Computed values

Sc4Si3 [I-43d]
functional: DFT (r2SCAN)
density of electronic states g(E) within roughly 0.4 eV on either side of the Fermi level: 0.457 states/eV per atom
maximum phonon frequency at Γ (simulation cell): 339.0 cm-1

strontium niobium oxide SrNbO3 [R-3c]
functional: DFT-PBEsol
computed bandgap energy: 0.00 eV

Rb3TaSe2Po2 [Fmm2]
functional: MVS
CBM effective mass: 1.02 m_e

Ag2BeGeTe3Se [P1], -1.5% biaxial strain in the (001) plane
functional: DFT-PBEsol
mean atomic volume: 26.1 Å³/atom